With r2SCAN+rVV10, we obtain for tetragonal (P42/nmc) Hf0.5Zr0.5O2 with Lu on 6.25% of the cation sites and compensating vacancies on 1.56% of the O sites (clamped to the polar phase's (001) plane at 0% biaxial strain, in its own lowest orientation, one quasi-random Hf15Zr15Lu2O63 cell) (remark: the tetragonal cell is distorted, and is tetragonal only on average) a mean Z* of Lu of 3.92 e, a mean Z* of Hf of 5.23 e, a mean Z* of Zr of 5.34 e and a mean Z* of O of -2.64 e.

With ωB97X-D3(BJ), we obtain for gaseous WO2(OH)2 (name: dihydroxodioxotungsten) a distance from the W centre to the nearest ligand O atom of 1.701 Å, a longest W–O distance from the central atom to a ligand of 1.884 Å, a smallest O–W–O bond angle of 109 degrees and a maximum O-W-O angle of 110 degrees.

Calculations on the breaking of the germanium-germanium bond in GeH2(OH)-GeH3 (a molecular model of germanium) by the OH⁻ ion in water (3 additional explicit H₂O, etchant at 1 mol L⁻¹, associative reaction path) with LC-ωPBE-D3(BJ)/SMD//B3LYP-D4 (remark: this method missed its lab check; the change with temperature is unreliable; ωB97M-V's barriers for Ge and SiGe are far above those from measured etch rates) yield a base-10 logarithm of the per-bond Eyring rate in s⁻¹ at 80 °C and an etchant concentration of 1 mol L⁻¹ of -1.6.

With r2SCAN+rVV10, we obtain for restructured a-Si3N4 with NH2 and NH groups after substituting Cl for 1.7 NH2 groups per nm² (simulation cell with a 1.16 nm² cross-section parallel to the surface) (remark: one patch of a glass that a learned potential made) a mean Bader charge per added chlorine atom bonded to 1 Si of -0.80 e and an average Cl-Si distance for added Cl with 1 bonded Si neighbors of 2.105 Å.

Calculations on the reaction Ru(EtCp)2 → C14H17Ru* + H* (by C-H scission, and then H2O leaves to the gas, taking the surface's OH with it; Ru(EtCp)2 = bis(ethylcyclopentadienyl)ruthenium) on Cu2O(100) with 5.6 bridging OH per nm² (a model of copper's native oxide) (1.43 nm² cell) with optB88-vdW//r2SCAN+rVV10 (remark: not checked against measurements) yield a reaction energy from the separated reactants to the adsorbed products, with the surface annealed of -0.95 eV, a reaction energy from the separated reactants to the separated products, with the surface annealed of -0.46 eV and an energy of desorption of the volatile product of 0.49 eV.

Calculations on substitutional Ti on the Au site at the maximum of the generalized stacking fault energy (GSFE) curve for 1/6[11-2] slip on the (111) plane in Au (Fm-3m) with r2SCAN (remark: not checked against measurements) yield a ΔE_seg (site adjacent to the fault plane, nearest position, negative = segregation favored) of 0.100 eV, a minimum segregation energy among sites near the fault, negative if attractive of 0.008 eV and a change in fault energy per 1% of sites, estimated for a dilute random solid solution of 4.7 mJ/m².

Calculations on the etch step *TiCl + *O + HF(g) + HF(g) → *TiCl-F + *O-H + HF(g) (HF splitting its H-F bond over TiCl and O, with a second HF as the proton's relay) on chlorinated rutile TiO2(110), with 2.6 terminal Cl and 2.6 bridging Cl per nm² (1.15 nm² cell) with RPBE//r2SCAN+rVV10 (remark: not checked against measurements; includes the strain of a crowded layer; no saddle was found; other bonds change too; sensitive to the slab's thickness; the barrier from the intact adsorbed state is unknown) yield an overall barrier including desorption (largest rise from any state to a later one) of 0.29 eV.

With ωB97M-V/SMD//B3LYP-D4, we obtain for the intermediate in the aqueous cleavage of the Ta-N bond of TaO(OH)2-NHTaO(OH)2 (a cluster model of the oxidised surface of a nitride of Ta) by H3PO4 (3 further explicit waters, etchant at 1 mol/L, a path on which the metal first binds the new group; at this point: with the bond whole and a new group other than water on the metal) a Wiberg bond order (WBO) of the tantalum–nitrogen bond to the leaving group of 0.53, an IAO charge on the central Ta atom of 2.04 e and an IAO-derived partial atomic charge on the N being displaced of -0.95 e.

With PBEsol ΔSCF on r2SCAN+rVV10 geometries, we obtain for a surface Al atom (bonded to 3 O, and to C of the adsorbate; 0.5 Å above the adsorbate-free surface's top heavy atom) beside reacted AlMe2(OiPr) (split into C4H10AlO (on Al and O) and CH3 (on Al)) on pristine α-Al2O3(0001) (adsorption density 0.73 nm⁻²) (remark: its lab check passed, but had no case like this; its calibration, in a metal, may not carry over; other products may be lower) an Al 2p3/2 binding energy (referenced to the vacuum level of the adsorbate-free surface, calibrated to one measured line) of 77.99 eV.

Calculations on the reaction Si-CH3 + HBr → Si-Br + CH4 of one molecule with one Si-CH3 bond in organosilicate glass (SiCOH) with two methyl groups to three Si (modelled as Si27C18O45H54) (at one 1.85 Å bond picked for a low product, with the attacked Si bonded to 3 O and 1 C, and the leaving C to 3 H and 1 Si at angles of 111°, 111° and 111° to the bond) with r2SCAN on r2SCAN+rVV10 geometries (remark: the same calculation in r2SCAN+rVV10 missed its lab check on reaction energies; the glass is a bond-switching model) yield an energy of reaction (referenced to the free gas and pristine glass, with the byproduct desorbed to the gas phase, negative when favorable) of -1.07 eV.

With ωB97M-V/SMD//B3LYP-D4 with 12 explicit outer waters, we obtain for [Cu(C3H5NO2S)(H2O)]- (solvent: water) (T-shaped, singlet, ligand bound by 1 amine N and 1 thiol S; ligand, in any protonation state: L-cysteinate) a total outer-water charge (IAO) of -0.35 e.

With r2SCAN with semicore states, we obtain for an In atom (bonded to 6 O at 2.11 to 2.30 Å) in InGaZnO4 quenched into the amorphous state at 3 K ps⁻¹ (quenched structure 7, no defects) (remark: such values missed their lab check, which had only other elements; a learned potential made the glass; the sign means little, as η is near 1) a ¹¹⁵In nuclear quadrupole coupling constant (C_Q) of -208 MHz.

Calculations on an isolated neutral Cr–Bi atom pair (head-on impact, CM-frame energies, lowest electronic state obtained) with scalar-relativistic LDA (remark: not checked against measurements; lacks spin-orbit coupling, which matters here) yield a classical turning point at 1 eV of 1.937 Å, a classical turning point at 3 eV of 1.851 Å, a classical turning point at 10 eV of 1.673 Å, a classical turning point at 30 eV of 1.447 Å and a classical turning point at 100 eV of 1.162 Å.

With ωB97M-V//PBE0-D3(BJ), we obtain for the gas-phase reaction WO2 → WO + O (remark: not checked against measurements; unsure, as CCSD(T) disagrees; spin-contaminated; spin-orbit coupling is treated only roughly; a ground state's spin is unsure) a molar reaction enthalpy at 298 K of 632.4 kJ/mol.

With DLPNO-CCSD(T)/CBS//B3LYP-D4 plus ωB97M-V/SMD solvation, we obtain for the aqueous cleavage of the Si-O bond of Si(OH)3-OH by F⁻ (3 further explicit waters, etchant at 1 mol/L, associative path) (remark: this method missed its lab check) a Gibbs free energy of the reactant complex relative to the separated reactants at 25 °C of 14.4 kJ/mol, a ΔG‡(TS1) vs. separated reactants (Si–F formation, 25 °C) of 39.5 kJ/mol, a Gibbs free energy change for forming the intermediate adduct from the separated reactants at 25 °C of 27.4 kJ/mol, a Gibbs free energy of TS2 (Si–O bond cleavage with 2 H transfers) relative to the separated reactants at 25 °C of 78.6 kJ/mol and a product-complex free energy at 25 °C, referenced to the free reactants of 22.7 kJ/mol.

With LDA, we obtain for Zr-doped anatase TiO2 (3 Zr replacing Ti per 8 f.u.) (P2, one SQS relaxed to σ_ij = 0, ideal anatase frame with a ≤ b, single domain, 0 K, constant strain) (remark: the same calculation in r2SCAN+rVV10 missed its lab check) a dielectric constant along b between fields of ±1 MV/cm of 63.3, a P_ind along b (E = 1 MV/cm, stiffer sense) of 4.90 μC/cm², an ESD at 1 MV/cm along b (stiffer bias polarity) of 2.09 J/cm³, a change in polarization on applying 1 MV/cm along the softer of the ±b directions of 6.13 μC/cm² and a volumetric capacitive energy density at 1 MV cm⁻¹ along b, for the field sign giving the larger induced polarization of 2.62 J/cm³.

Calculations on Ag substituting for one Mo atom 0.7 Å beneath the stepped Mo(321) surface with BEEF-vdW on rescaled rev-vdW-DF2 geometries (remark: the same calculation in rev-vdW-DF2 missed its lab check on pure metals) yield an Ag-for-Mo substitution energy vs. solid silver and molybdenum of 0.42 eV and an E_segr from a like site at 4.0 Å depth to this site (negative if exothermic) of -1.55 eV.

Calculations on D019 Al3Y(0001) roughened by 0.5 monolayer of its own atoms on random lattice sites (configurational average (2 samples), supercell area A = 137 Å²) with r2SCAN (remark: not checked against measurements) yield a fraction of reflected electrons with conserved in-plane wavevector of 0.49 and a proportion of electrons scattered into another band on reflection of 0.39.

With r2SCAN, we obtain for an O atom (bonded to 3 In and 1 Ga; 2.97 Å from the defect) at an O vacancy holding one H (charge -1; as H on metal; the missing O was bonded to 3 In; nearest metals In at 1.5 Å, In at 2.2 Å, Ga at 2.5 Å, In at 2.7 Å and In at 3.5 Å) in amorphous In-Ga-Zn-O (In:Ga:Zn = 3:1:2) (remark: not checked against measurements; a learned potential made the glass; it may ionize in a larger cell; metals trap two of the electrons, and in HSE06 such forms are almost never as stable as charge +1; includes a lasting rearrangement of the glass; without the cell's charged background, about 0.2 eV higher per unit of positive charge; with the core hole its sign may differ) an initial-state contribution to the O 1s binding energy shift from the average over O atoms in the defect-free film of 0.31 eV and a change in the atom's initial-state O 1s binding energy on introducing the defect of -0.14 eV.

Calculations on H2Se/TiN(100), clean surface (molecular adsorbate, areal density 0.86 nm⁻²) with vdW-DF2 (remark: the same calculation in r2SCAN+rVV10 missed its lab check) yield an E_ad (negative values indicate attraction to the surface) of -0.43 eV.

With r2SCAN, we obtain for SiO2 (P3121) (α-quartz structure, in biaxial tension in (11-20), equal strains in the plane, free along its normal) (remark: on a k-mesh that may miss the band edges) a computed E_g (ε_biaxial = 14%) of 4.53 eV, a computed E_g (ε_biaxial = 16%) of 4.08 eV, a computed E_g (ε_biaxial = 18%) of 3.63 eV, a computed E_g (ε_biaxial = 20%) of 3.17 eV, a computed E_g (ε_biaxial = 22%) of 2.71 eV and a computed E_g (ε_biaxial = 24%) of 2.25 eV.

With r2SCAN+rVV10, we obtain for Na adatom on a free-standing 1H-MoS2 monolayer containing a single top-layer S vacancy (remark: not checked against measurements) a ΔE‡ for downward passage through the sheet, relative to the landing site on the upper face of 7.70 eV and a through-sheet diffusion barrier from below, starting at the landing site of 7.42 eV.

With ωB97M-V/SMD//B3LYP-D4, we obtain for the conversion of CH3COOH and Si(OH)3(NHSiH3) to Si(OH)3(OC(O)(CH3)) and SiH3(NH2) in aqueous medium (1 M in pure H2O, no dissociation, no explicit solvent waters) (remark: checked against only a few measurements) a G(products) − G(reactants) at 25 °C of -14.1 kJ/mol and an electronic energy difference ΔE_el (products minus reactants) of -12.3 kJ/mol.

Calculations on one Ta atom filling a monovacancy 2.3 Å beneath the Pt(111) surface with rev-vdW-DF2 yield a perpendicular height of tantalum measured from the outermost atoms of the clean surface of -2.18 Å, a Ta offset from the lattice site of 0.12 Å, a nearest Ta–Pt separation of 2.72 Å, a Bader charge on Ta of 1.76 e and a max. host atom displacement of 0.06 Å.